First-principles data

LDA run on Mg2RhAu (space group P4/mmm) finished: D(E) averaged from about 0.4 eV below to about 0.4 eV above E_F = 0.305 states/eV per atom
PBE run on indium aluminum phosphide (In2AlP3) (space group I-4m2) finished: directionally averaged hole effective mass (harmonic mean) = 0.202 m_0
r2SCAN run on niccolite (nickel arsenide), +2% biaxial strain parallel to (0001) finished: electron-phonon resistivity at 300 K = 16.9 uOhm cm [experiment: unstrained NiAs (niccolite, P63/mmc): resistivity = 200 μΩ cm (natural mineral sample)]
revTPSS run on ordered Mg0.5Zn0.5Se (space group P3m1), -0.5% biaxial strain parallel to (0001) finished: average electron effective mass = 0.14 m_0